First-principles data

- perovskite SrZrO3 with 1 In for Zr and 1 F for O in 8 formula units, lowest arrangement found, stress-free, space group P1, pseudocubic axes a ≤ b ≤ c: PBEsol (remark: not checked against measurements; includes local shifts around the defects) mean polar displacement of Zr along a 0.002 Å, mean polar displacement of Zr along b 0.006 Å, mean polar displacement of Zr along c 0.019 Å
- Li on free-standing 1L h-BN with a V_B under +4% biaxial strain (tensile): rev-vdW-DF2 on r2SCAN+rVV10 geometries (remark: not checked against measurements; leaving the opening costs more) barrier to pass through the sheet from where it lands 0.93 eV
- HF₂⁻-mediated Ge–O bond scission in the GeO₂ model cluster Ge(OGeH₃)(OH)₂-OGeH₃ in water, 3 added explicit waters, c(etchant) = 1 mol/L, along the associative path: PBE0-D3(BJ)/SMD//B3LYP-D4 (remark: this method missed its lab check; the change with temperature is unreliable) log10 of the Eyring rate per bond in s⁻¹ (80 °C, 1 mol/L of etchant) 5.8
- a-Si₂N₂O, reaction Si-O + H2S → Si-SH + H-O of one molecule with one Si-O bond, single reaction site chosen for low ETS and low E_product, 1.63 Å bond, first shell of attacked Si: 3 O and 1 N, of leaving O: 2 Si, θ(Si–O–Si) = 120°: r2SCAN+rVV10 (remark: not checked against measurements; a learned potential made the glass) energy of the molecule beside the bond before it reacts (relative to the free gas and the empty glass) 0.06 eV
- threefold-coordinated Si atom bonded to two N and one O, close to the Si₄O₅N₂/Si(001) interface, 1.9 Å into the amorphous Si4O5N2 from interface 1, total charge 0, reaction: Si-H + H2S → Si-SH + H2: r²SCAN (remark: one path at one site in one model; an end point may not be fully relaxed; the products have a lower arrangement; not checked against measurements) reverse barrier 1.99 eV, reaction energy (final less initial state) 0.22 eV
- hexagonal Hf (No. 194), Sn diffusion via vacancies, occupying the Hf lattice site, associated with a missing Hf atom: r²SCAN magnetic moment of Sn (in the lowest state) 0 μB, relaxation volume (in the lowest state) -9.8 Å³, shortest Sn-Hf distance (in the lowest state) 3.08 Å
- H-covered Ru(0001) (θ = 1 ML, fcc sites), F atom (bonded to Ru of the surface; F-surface Ru 2.01 Å) of reacted ClF3 (split into ClF2 (on Ru) and F (on Ru)), areal coverage of 0.99 per square nanometer: r2SCAN ΔSCF on r2SCAN+rVV10 geometries (remark: not checked against measurements; other products may be lower) core-level F 1s binding-energy shift (relative to F bonded to Cl in gaseous ClF3, a mean over 3 such atoms, after adding the adsorbate-free surface's work function) -6.26 eV, initial-state part of the F 1s shift (relative to F bonded to Cl in gaseous ClF3, a mean over 3 such atoms, after adding the adsorbate-free surface's work function) -2.97 eV, final-state (screening) part of the F 1s shift (relative to F bonded to Cl in gaseous ClF3, a mean over 3 such atoms, after adding the adsorbate-free surface's work function) -3.29 eV
- the reaction SiClI* → SiI* + Cl* on Sc/Si-terminated ScSi(010) (axes c < a < b): optB88-vdW//rev-vdW-DF2 (remark: the same calculation in rev-vdW-DF2 missed its lab check; the saddle is mainly another motion than the bond's breaking) activation barrier from the adsorbed reactant 0.02 eV
- hexagonal Ti (No. 194), As replacing Ti at the peak of the γ-surface path for a 1/3[1̄21̄0] displacement on (101̄0): r²SCAN (remark: not checked against measurements; this method probably overstates the magnetism) segregation energy (on the site nearest the fault plane, negative if bound) 0.288 eV, segregation energy (on the lowest site near the fault, negative if bound) -0.435 eV
- stibnite (Sb₂S₃), Na on the Sb site, substitutional on Wyckoff site 4c, surrounded by 6 sulfur atoms at a mean 2.84 Å, atoms taken from and returned to the pure elements: rev-vdW-DF2 with HSE06 band edges (remark: a lower state may be missing; not checked against measurements) formation energy with Fermi level in mid gap -1.32 eV, most stable charge with Fermi level in mid gap -2 e
- gas-phase dissociation MnCp(CO)(PF3) → Mn(CO)(PF3) + Cp: PBE0-D3(BJ)//ωB97X-D3(BJ) (remark: not checked against measurements; a ground state's spin is unsure) bond dissociation energy at 0 K 3.60 eV
- β-Si3N4(0001) with 6.0 NH2 and 6.0 NH per nm², band of the rock of NH2 bonded to Si (the 3rd highest in wavenumber of 3 such; one mode per cell) at the reacting site after the step N-H* + Hf(NEtMe)4 → N-Hf(NEtMe)3* + HNEtMe, 1.5 nm² cell: r2SCAN+rVV10 (remark: such values missed their lab check in r2SCAN+rVV10; the product may have lower forms) harmonic wavenumber 829 cm-1, harmonic wavenumber with D in place of H 676 cm-1
- cubic Cu (No. 225), Br adatom on the (111) surface, stepped (557) surface, no reconstruction, close-packed A steps separated by 12.4 Å terraces, Br adsorbed every 7.6 Å along the step in a threefold hcp site formed by 2 terrace and 1 step-bottom Cu atoms: PBEsol height above the unrelaxed step edge 0.00 Å, offset from the unrelaxed step edge towards the lower terrace 2.96 Å, shortest Br-Cu distance 2.52 Å
- clean (110) surface of tungsten, one impact of a neutral 50 eV Ar atom, 75° off normal, 0 K slab, initial line of flight 1.83 and 1.43 Å from two W atoms of the top layer, depth z positive into the slab from the outermost host atom: r2SCAN molecular dynamics (remark: one trajectory, not a mean) depth of the projectile (at 0.8 fs) -4.25 Å, depth of the projectile (at 5 fs) -4.08 Å, depth of the projectile (at 9.2 fs) -3.91 Å, depth of the projectile (at 13.4 fs) -3.74 Å, depth of the projectile (at 17.6 fs) -3.57 Å, depth of the projectile (at 21.8 fs) -3.40 Å
- single W adatom on the Mo_0.75Cr_0.25 top layer of Mo(110): r2SCAN+rVV10 (remark: not checked against measurements; the added element's arrangement is assumed) hopping diffusion barrier in the easiest direction 0.984 eV, barrier for exchange with a surface atom 2.100 eV
- densified a-SiO₂, reaction Si-O + H2 → Si-H + H-O of one molecule with one Si-O bond, one site chosen for a low-lying TS, d(Si–O) = 1.65 Å, ∠Si–O–Si = 124°, 4 O on the attacked Si, 2 Si on the leaving O: r2SCAN on r2SCAN+rVV10 geometries (remark: the same calculation in r2SCAN+rVV10 missed its lab check on reaction energies; the glass is a bond-switching model) reaction energy (from the free gas and the empty glass, negative if favourable) 0.41 eV